crystal & space group & system & functional & remark & shortest U–neighbor distance in the first coordination shell [Å] & maximum first-shell U–neighbour separation r$_{max}$ [Å] \\
\hline
Cs$_{2}$UO$_{2}$Cl$_{4}$ & No. 12 & +2.25% isotropic strain within the (001) plane & DFT-r2SCAN & doubtful: two programs disagree under PBEsol & 1.779 & 1.779 \\
UIr & No. 14 & - & DFT-PBEsol & - & 2.679 & 2.982 \\